DFT results

Compound & Case & Method & Substitution energy [eV] \\
\hline
AlB2-type niobium diboride & Cd_Nb defect, substituted fraction x = 1/8 & r2SCAN & 5.1 \\